DFT results

tetragonal AgCuHgGeSe4 in I-4 | HSE06+D3 | formation energy: -0.28 eV per atom